When Cu3ZnV4O14 [P1, no. 1] (temperature: 300) is calculated with HSE06 hybrid DFT (remark: without scattering by spins), the BTE-calculated κ_latt in the direction of easiest heat flow at 300 K (DFT-HSE06) is 2.31 W/m-K, the HSE06-BTE average κ_lat at 300 K with no isotope scattering is 1.79 W/m-K, the 300 K lattice thermal conductivity (LTC) along a from the Peierls–Boltzmann equation using HSE06 is 1.73 W/m-K, the lattice thermal conductivity along the b axis at 300 K from the Boltzmann transport equation with HSE06 is 1.63 W/m-K and the c-axis lattice thermal conductivity at 300 K from the Boltzmann transport equation with HSE06 is 2.29 W/m-K. When PtSnO4 [I41md] (temperature: 300) is calculated with HSE06 hybrid DFT, the BTE-calculated κ_latt in the direction of easiest heat flow at 300 K (DFT-HSE06) is 48.51 W/m-K, the HSE06-BTE average κ_lat at 300 K with no isotope scattering is 36.88 W/m-K, the relative contribution of four-phonon processes to the scattering of heat-carrying modes at 300 K, from the Boltzmann transport equation with HSE06 is 7.1 %, the cutoff MFP giving half of the total lattice thermal conductivity at 300 K by the BTE with the HSE06 hybrid functional is 102.5 nm, the 300 K lattice thermal conductivity (LTC) along a from the Peierls–Boltzmann equation using HSE06 is 29.52 W/m-K and the lattice thermal conductivity along the b axis at 300 K from the Boltzmann transport equation with HSE06 is 29.52 W/m-K. We ran HSE06 hybrid DFT on AgZn3GaS5 [P1, no. 1] and found that its BTE-calculated κ_latt in the direction of easiest heat flow at 300 K (DFT-HSE06) is 6.00 W/m-K. We ran HSE06 hybrid DFT on HgGaSbTe [R3m, no. 160] and found that its BTE-calculated κ_latt in the direction of easiest heat flow at 300 K (DFT-HSE06) is 3.10 W/m-K and its relative increase in HSE06 κph at T = 300 K with all elements monoisotopic is 0.92 %. When Mg3HgTe4 [P-43m, no. 215] (temperature: 300) is calculated with HSE06 hybrid DFT, the BTE-calculated κ_latt in the direction of easiest heat flow at 300 K (DFT-HSE06) is 3.03 W/m-K, the HSE06-BTE average κ_lat at 300 K with no isotope scattering is 3.09 W/m-K, the relative contribution of four-phonon processes to the scattering of heat-carrying modes at 300 K, from the Boltzmann transport equation with HSE06 is 22.3 %, the cutoff MFP giving half of the total lattice thermal conductivity at 300 K by the BTE with the HSE06 hybrid functional is 51.1 nm, the 300 K lattice thermal conductivity (LTC) along a from the Peierls–Boltzmann equation using HSE06 is 3.03 W/m-K and the lattice thermal conductivity along the b axis at 300 K from the Boltzmann transport equation with HSE06 is 3.03 W/m-K. We ran HSE06 hybrid DFT on CdBe4Te5 [I-4m2, no. 119] (temperature: 300) and found that its BTE-calculated κ_latt in the direction of easiest heat flow at 300 K (DFT-HSE06) is 15.40 W/m-K, its HSE06-BTE average κ_lat at 300 K with no isotope scattering is 13.51 W/m-K, its relative contribution of four-phonon processes to the scattering of heat-carrying modes at 300 K, from the Boltzmann transport equation with HSE06 is 9.2 %, its cutoff MFP giving half of the total lattice thermal conductivity at 300 K by the BTE with the HSE06 hybrid functional is 63.1 nm, its 300 K lattice thermal conductivity (LTC) along a from the Peierls–Boltzmann equation using HSE06 is 15.40 W/m-K and its lattice thermal conductivity along the b axis at 300 K from the Boltzmann transport equation with HSE06 is 15.40 W/m-K. When chalcopyrite copper gallium telluride [I-42d, no. 122] is calculated with HSE06 hybrid DFT, the BTE-calculated κ_latt in the direction of easiest heat flow at 300 K (DFT-HSE06) is 10.24 W/m-K and the relative increase in HSE06 κph at T = 300 K with all elements monoisotopic is 1.79 %. We ran HSE06 hybrid DFT on Mg3CdS4 [Pmn2_1, no. 31] (temperature: 300) and found that its BTE-calculated κ_latt in the direction of easiest heat flow at 300 K (DFT-HSE06) is 9.67 W/m-K, its HSE06-BTE average κ_lat at 300 K with no isotope scattering is 9.49 W/m-K, its relative contribution of four-phonon processes to the scattering of heat-carrying modes at 300 K, from the Boltzmann transport equation with HSE06 is 9.4 %, its cutoff MFP giving half of the total lattice thermal conductivity at 300 K by the BTE with the HSE06 hybrid functional is 139.5 nm, its 300 K lattice thermal conductivity (LTC) along a from the Peierls–Boltzmann equation using HSE06 is 9.61 W/m-K and its lattice thermal conductivity along the b axis at 300 K from the Boltzmann transport equation with HSE06 is 8.32 W/m-K. When chalcopyrite ZGP [I-42d, no. 122] is calculated with HSE06 hybrid DFT, the BTE-calculated κ_latt in the direction of easiest heat flow at 300 K (DFT-HSE06) is 42.04 W/m-K and the relative increase in HSE06 κph at T = 300 K with all elements monoisotopic is 7.52 %. We ran HSE06 hybrid DFT on Ba2Hf7O16 [R-3, no. 148] and found that its BTE-calculated κ_latt in the direction of easiest heat flow at 300 K (DFT-HSE06) is 5.89 W/m-K. When Mg2ZnO3 [P-3m1] (temperature: 300) is calculated with HSE06 hybrid DFT, the BTE-calculated κ_latt in the direction of easiest heat flow at 300 K (DFT-HSE06) is 13.74 W/m-K, the HSE06-BTE average κ_lat at 300 K with no isotope scattering is 12.52 W/m-K, the relative contribution of four-phonon processes to the scattering of heat-carrying modes at 300 K, from the Boltzmann transport equation with HSE06 is 9.1 %, the cutoff MFP giving half of the total lattice thermal conductivity at 300 K by the BTE with the HSE06 hybrid functional is 12.9 nm, the 300 K lattice thermal conductivity (LTC) along a from the Peierls–Boltzmann equation using HSE06 is 13.74 W/m-K and the lattice thermal conductivity along the b axis at 300 K from the Boltzmann transport equation with HSE06 is 13.74 W/m-K. When Zn4OS3 [P-43m, no. 215] is calculated with HSE06 hybrid DFT, the BTE-calculated κ_latt in the direction of easiest heat flow at 300 K (DFT-HSE06) is 21.01 W/m-K. In experiments on Al2O3 (R-3c), the thermal conductivity is 0.3 W/(cm K) (corundum, in the basal plane, 298 K). We ran HSE06 hybrid DFT on α-aluminium oxide (temperature: 300) and found that its BTE-calculated κ_latt in the direction of easiest heat flow at 300 K (DFT-HSE06) is 38.11 W/m-K, its HSE06-BTE average κ_lat at 300 K with no isotope scattering is 35.77 W/m-K, its relative contribution of four-phonon processes to the scattering of heat-carrying modes at 300 K, from the Boltzmann transport equation with HSE06 is 3.1 %, its cutoff MFP giving half of the total lattice thermal conductivity at 300 K by the BTE with the HSE06 hybrid functional is 49.0 nm, its 300 K lattice thermal conductivity (LTC) along a from the Peierls–Boltzmann equation using HSE06 is 34.53 W/m-K and its lattice thermal conductivity along the b axis at 300 K from the Boltzmann transport equation with HSE06 is 34.53 W/m-K. We ran HSE06 hybrid DFT on AuAsO4 [C2/c, no. 15] and found that its BTE-calculated κ_latt in the direction of easiest heat flow at 300 K (DFT-HSE06) is 13.78 W/m-K. We ran HSE06 hybrid DFT on beta-niobium oxynitride and found that its BTE-calculated κ_latt in the direction of easiest heat flow at 300 K (DFT-HSE06) is 21.21 W/m-K. We ran HSE06 hybrid DFT on ScGaN2 [Pmc2_1, no. 26] and found that its BTE-calculated κ_latt in the direction of easiest heat flow at 300 K (DFT-HSE06) is 50.46 W/m-K.